DFT results

FeIr₃ (Pm3̄m, No. 221), Ge dopant on a Fe site, 1/8 substitution by PBEsol+DMFT → largest local d moment surviving at long times in the paramagnet 1.583 μ_B, instantaneous d-shell moment (maximum over sites) 2.315 μ_B
CrZrCN(112̄0) slab (R3m, No. 160), 9.4-Å-thick slab by PBEsol+DMFT (remark: not the ground state) → largest local d moment surviving at long times in the paramagnet 1.605 μ_B, instantaneous d-shell moment (maximum over sites) 2.361 μ_B
calcium ruthenium trioxide(112̄0) slab (R3̄c, No. 167), 5.5-Å-thick slab by PBEsol+DMFT → largest local d moment surviving at long times in the paramagnet 1.044 μ_B, instantaneous d-shell moment (maximum over sites) 1.873 μ_B, quasiparticle mass enhancement 2.063
WTiO₄ (I4̄m2, No. 119), N dopant on an O site (next to 2 Ti and 1 W), 5% N-doped by PBEsol+DMFT → largest local d moment surviving at long times in the paramagnet 0.041 μ_B, instantaneous d-shell moment (maximum over sites) 1.268 μ_B
vanadium(IV) sulfide (Cmce, No. 64), atomically thin sheet, 2-layer by PBEsol+DMFT → largest local d moment surviving at long times in the paramagnet 0.459 μ_B, instantaneous d-shell moment (maximum over sites) 1.804 μ_B, quasiparticle mass enhancement 1.481
NbAu2 (I4/mmm), (001) surface, 6.0 Å film by PBEsol+DMFT → largest local d moment surviving at long times in the paramagnet 0.278 μ_B, instantaneous d-shell moment (maximum over sites) 1.771 μ_B, quasiparticle mass enhancement 1.116
CrCu₇ (Fm3̄m, No. 225), neutral Cr-site vacancy, cell size N_atoms = 32 by PBEsol+DMFT → largest local d moment surviving at long times in the paramagnet 4.122 μ_B, instantaneous d-shell moment (maximum over sites) 4.232 μ_B
ScTaFe4 (F-43m) by PBEsol+DMFT → largest local d moment surviving at long times in the paramagnet 0.898 μ_B, instantaneous d-shell moment (maximum over sites) 2.013 μ_B
RhCo(100) slab (I4₁/amd, No. 141), 3.6-Å-thick slab by PBEsol+DMFT → largest local d moment surviving at long times in the paramagnet 1.575 μ_B, instantaneous d-shell moment (maximum over sites) 1.897 μ_B
Sc₂Mn₂CSi₂ (I4/mmm, No. 139), neutral C-site vacancy, cell size N_atoms = 35 by PBEsol+DMFT (remark: doubtful: the result may owe much to the strain of another method's geometry) → largest local d moment surviving at long times in the paramagnet 0.864 μ_B, instantaneous d-shell moment (maximum over sites) 2.126 μ_B
L21 TiCo₂Al, Fe dopant on a Co site, 1/16 substitution by PBEsol+DMFT → largest local d moment surviving at long times in the paramagnet 0.351 μ_B, instantaneous d-shell moment (maximum over sites) 1.654 μ_B
Fe₈Co₂Si(100) slab (C2/m, No. 12), 13.7-Å-thick slab by PBEsol+DMFT → largest local d moment surviving at long times in the paramagnet 2.608 μ_B, instantaneous d-shell moment (maximum over sites) 2.803 μ_B
Ti₆CuTe₂, (101̄0)-cut slab, thickness t ≈ 12 Å (ordered-cell indices) by PBEsol+DMFT → largest local d moment surviving at long times in the paramagnet 0.773 μ_B, instantaneous d-shell moment (maximum over sites) 1.803 μ_B, quasiparticle mass enhancement 1.504
AgTl₂CrCl₆(010) slab (C2/m, No. 12), 6.9-Å-thick slab by PBEsol+DMFT → largest local d moment surviving at long times in the paramagnet 3.052 μ_B, instantaneous d-shell moment (maximum over sites) 3.212 μ_B
ScFe2CP (Cmcm), Zr substituting for Sc, 1 in 6 by PBEsol+DMFT → largest local d moment surviving at long times in the paramagnet 0.192 μ_B, instantaneous d-shell moment (maximum over sites) 1.688 μ_B
Ti₃InO (Cmcm, No. 63) by PBEsol+DMFT → largest local d moment surviving at long times in the paramagnet 0.244 μ_B, instantaneous d-shell moment (maximum over sites) 1.651 μ_B, quasiparticle mass enhancement 1.311